BiC2Y2 (No. 139) (cell parameters taken from Y2BiO2) was studied in r2SCAN, where its D(E) averaged from about 0.2 eV below to about 0.2 eV above EF equals 0.727 states/eV per atom.

Within PET-OMAD-S (machine-learned potential), Bi4La3Pt3 (No. 220) (+2% isotropic strain within the (001) plane) is found to have a V/N of 26.3 Å^3/atom.